Computed values

Crystal & Space group & System & Method & Remark & Result \\
\hline
InGaZnO$_4$ (amorphous, low density, 4.75 g/cm³) & - & O atom (bonded to 4 Zn; 2.63 Å from the defect) at an O vacancy holding one H (charge -1; as H on metal; the missing O was bonded to 1 In and 2 Ga; nearest metals Ga at 1.6 Å, Ga at 1.8 Å, In at 2.3 Å, Zn at 3.2 Å and Zn at 3.2 Å) & r2SCAN meta-GGA & not checked against measurements; a learned potential made the glass; metals trap two of the electrons, and in HSE06 such forms are almost never as stable as charge +1; without the cell's charged background, about 0.2 eV higher per unit of positive charge; with the core hole its sign may differ & O 1s binding energy shift in the initial-state approximation, relative to the O mean in the pristine film -0.27 eV; O 1s binding energy shift in the initial-state approximation, relative to the same atom without the defect -0.21 eV \\
wurtzite-structure (B4) CoO(0001) with 5.7 bridging OH per nm², standing in for the native oxide of cobalt & - & reaction HfCl4 → HfCl3* + Cl*, 1.40 nm² periodic slab model & optB88-vdW//r2SCAN+rVV10 & r2SCAN+rVV10 missed its lab check on barriers; includes a rearrangement of the surface; this method nearly closes the oxide's gap & barrier height measured from the adsorbed state 0.34 eV \\
aluminum interstitial in amorphous Si$_2$N$_2$O & - & charge state 0, averaged over cells & r2SCAN meta-GGA & not checked against measurements; a learned potential made the glass; a saddle is unconfirmed; a lower path may be missing; charge or spin leaves the guest in some cells; the guest binds to a flaw of the glass in some cells & overall barrier to travel 10 Å from the most stable position 4.49 eV \\
Ni3 cluster on defective freestanding 1L-MoS$_2$, with 1 of every 16 top-face S atoms missing & - & most stable configuration found, no reaction with the surface & r2SCAN+rVV10 & this method missed its lab check & formation energy per atom relative to the bulk metal 1.02 eV; average energy per atom needed to remove all atoms of the cluster from the surface to vacuum as free atoms 3.83 eV \\
rutile TiO$_2$–ZrO$_2$ with (001) superlattice ordering & - & 5 and 1 cation planes in turn, stress-free, space group Cmcm, the ideal rutile cell's axes a ≤ b, single domain at 0 K and fixed strain & r2SCAN+rVV10 with PBEsol's Born charges and ε∞ & this method missed its lab check; the rutile cell can't hold a distortion that may lower it; undoped rutile TiO2 comes out much too soft & dielectric constant perpendicular to the layers from a finite difference between ±1 MV/cm 252; induced polarization perpendicular to the layers at E = 1 MV/cm 22.18 μC cm⁻²; capacitive energy density with an electric field of 1 MV/cm across the layers 8.24 J/cm³ \\
Mo(C2H5)F4 adsorbed on Mo(110) & - & - & RPBE//rev-vdW-DF2 & the same calculation in rev-vdW-DF2 missed its lab check; some starts fell apart, so it may be short-lived & formation energy taking Mo(s), CH$_4$(g), HF(g) and H$_2$(g) as the reference states -0.77 eV \\
amorphous oxide with a metal composition of In:Ga:Zn = 1:1:4 & - & O atom (neighbours Zn at 1.93 Å (which has 4 O), Zn at 1.97 Å (4 O), In at 2.04 Å (5 O); 2.77 Å from the defect) at interstitial H (charge -1; as H on metal; nearest metals Zn at 1.6 Å, Zn at 2.0 Å, Zn at 2.5 Å, Zn at 2.7 Å and Zn at 3.1 Å) & HSE06 ΔSCF on r2SCAN geometries & not checked against measurements; a learned potential made the glass; usually not the lowest form at this charge; without the cell's charged background, about 0.2 eV higher per unit of positive charge & O 1s chemical shift in binding energy, referenced to the average of all O sites in the defect-free film -0.83 eV \\
LiPtGa$_2$ & Fm$\bar{3}$m, #225 & - & RPBE + Boltzmann transport & the same calculation in r2SCAN missed its lab check & phonon-limited electrical resistivity at 295 K 11.0 uOhm cm; phonon-limited electrical resistivity at 373 K 14.1 uOhm cm; phonon-limited electrical resistivity at 673 K 26.0 uOhm cm \\
interstitial molecular N$_2$ in amorphous In-Ga-Zn-O with In:Ga:Zn of 10:1:1 & - & at a site beside a void where it rests at charge 0 as an N2 molecule, with N bonded to In at 2.64 Å, and N bonded to In at 2.47 Å, Fermi level at the conduction band minimum, against N2 gas & HSE06 (relaxed in HSE06) & a learned potential made the glass; not checked against measurements; without dispersion; one site in one model; includes a lasting rearrangement of the glass & E$_{form}$, charge state 0 1.75 eV \\
the aqueous conversion of [Fe(C2H4NO2)(H2O)4]²⁺ (octahedral, sextet, ligand bound by 1 O on N and 1 carbonyl O, protonated at amide N) to [Fe(C2H5NO2)(OH)(H2O)4]²⁺ (octahedral, sextet, ligand bound by 1 carbonyl O, protonated at O on N and amide N) & - & balanced by liquid water; ligand, in any protonation state: acetohydroxamate & LC-ωPBE-D3(BJ)/SMD//B3LYP-D4 with no outer waters & not checked against measurements & standard ΔG at 25 °C 42.5 kJ mol⁻¹ \\
an antiparallel bilayer of WS2 on MoS2 in AbA CbC stacking & - & sites lettered from the bottom, anions in capitals, strained to a common lattice & rev-vdW-DF2 & not checked against measurements & VBM energy with the top-side vacuum level set to zero -5.645 eV; E$_C$ − E$_{vac}$,top -4.395 eV \\
Si(111) surface with each outermost Si atom capped by one H atom & - & C atom (in C2H5O2; bonded to 3 H and C) of reacted acetic acid (turned into C2H5O2 (with H from the slab, on Si)), surface concentration Γ = 0.87 nm⁻² & PBEsol ΔSCF on r2SCAN+rVV10 geometries & other products may be lower & BE(C 1s) relative to E$_{vac}$ of the surface prior to adsorption (single-line experimental calibration) 290.03 eV \\
OH-terminated amorphous Al$_2$O$_3$ (7.2 OH nm⁻²) & - & reaction [C4H7O2]* + MoCl5 → Cl* + [C4H7O2]MoCl4* at a full inhibitor layer of butanoic acid (bound by nPrCOOH + OH* → C4H7O2* + H2O; 4.5 per nm²), 1.11 nm² periodic slab model & HSE06-D3(BJ)//r2SCAN+rVV10 & not checked against measurements; in the adsorbed product the ligand only bridges to the surface; one patch of a glass that a learned potential made; the slab has a lower form & reaction energy from the separated reactants to the adsorbed products -0.78 eV \\
a free-standing (10-10) film of 6 cation layers cut from wurtzite (P63mc) AlN & - & 2×1 cell, with 2 NH3 taken up on each face per 31 Å² cell & one-shot HSE06 on r2SCAN+rVV10 orbitals and geometries & not checked against measurements; sensitive to the arrangement of H; the k-mesh can miss a band edge & ionisation energy I (mean of top and bottom faces) 5.97 eV; average electron affinity (EA) of the top and bottom surfaces 1.00 eV; computed bandgap (counting any surface states) 5.0 eV \\
amorphous Ga-Zn oxide (Ga:Zn = 1:1) & - & O atom (bonded to 2 Ga and 1 Zn; 2.71 Å from the defect) at interstitial H (charge +1; as a hydroxyl; nearest metals Zn at 2.3 Å, Zn at 2.4 Å, Zn at 2.5 Å, Zn at 2.8 Å and Zn at 3.2 Å) & LAK on r2SCAN geometries & such values missed their lab check; a learned potential made the glass & oxygen-17 quadrupolar coupling C_Q 5.02 MHz \\
zincite (zinc oxide) & - & vacancy-vacancy pair ($\mathrm{v_{O}}$–$\mathrm{v_{O}}$), charge +1, spin 1/2, about C1 symmetry, nucleus: Zn with 3 O at 1.94 to 1.95 Å, with the most spin & r2SCAN on HSE06 geometries & this charge is never the stable one & eQV_zz/h (⁶⁷Zn) 38.2 MHz; site spin magnetisation (Voronoi-cell integration) 0.175 electrons \\
CH$_3$NH$_2$(a) → CH$_3$(a) + NH$_2$(a) at the Si-terminated TaSi$_2$(10$\bar{1}$2) surface & - & - & rev-vdW-DF2 & not checked against measurements & energy of reaction with all species adsorbed separately -1.21 eV \\
H⁺ loss from the rearranged gas-phase GeH$_3$F⁺ ion to give GeH$_2$F & - & - & ωB97M-V//ωB97X-D3(BJ) & not checked against measurements & ΔE of dissociation at 0 K 6.94 eV \\
O vacancy (V_O) in an MIM stack of monoclinic ZrO$_2$(010) with TiN(001) electrodes, 5.5 more O atoms/nm² & - & monoclinic ZrO$_2$ region, 9.3 Å away from the last atomic plane of the electrode at interface 1, bonded to 3×Zr, 9.2×10¹³ cm⁻² & HSE06 hybrid DFT & one site in one model; a lone defect's would differ; not checked against measurements & defect formation energy at the electrode Fermi level, referenced to O$_2$ molecules 5.92 eV; gettering energy of this site's O into the electrode on an inner N site, the N moving towards the interface or into it (negative if exothermic) 5.00 eV; energy change on transferring O from this site to a pre-existing N vacancy in the gate metal (negative if favorable) 1.47 eV; energy to move O from this site to the nearer interface (negative if favorable) 3.99 eV \\
SiH2N(C(CH3)(NCH3))(CH3) adsorbed on Si-terminated IrSi(011) (axes b < a < c) & - & - & rev-vdW-DF2 & - & longest Si–H bond in the adsorbed species 1.74 Å \\
TiO$_2$ (rutile, 16 f.u.) with Mg-for-Ti substitution (×1) and interstitial Mg (×1) & - & lowest in energy of the arrangements tried, relaxed to σ$_{ij}$ = 0, Cm space group, indexed on the ideal rutile cell with a ≤ b & DFT (PBEsol) & not checked against measurements; the rutile cell can't hold a distortion that may lower it; undoped rutile TiO2 comes out much too soft; includes local shifts around the defects & average polar shift of Ti in the a direction 0.005 Å; b component of the average Ti polar displacement 0.020 Å; average polar shift of Ti in the c direction 0.000 Å; ionic polarization calculated from formal charges 3.3 μC cm⁻² \\
Al2Lu & Fd-3m & interstitial N & PBEsol + defect scattering theory & not checked against measurements & Δρ$_0$/c in the dilute limit 24.2 μΩ cm per at.% \\
pristine monoclinic ZrO$_2$($\bar{1}$11) slab after adding 3.0 HCl per nm² as adsorbate & - & removal of one surface atom as ZrCl4(g), in-plane supercell area: 1.33 nm2 & HSE06//r2SCAN+rVV10 & not checked against measurements; an upper bound & E$_{rem}$, lowest value among the sites found, any ligands sourced from the surface 4.43 eV \\
the gas-phase dissociative ionization e⁻ + (SiH3)2O → SiH3⁺ + SiH3O + 2 e⁻ & - & - & r2SCAN-D4//ωB97X-D3(BJ) & not checked against measurements & 0 K thermochemical limit for the reaction 13.48 eV \\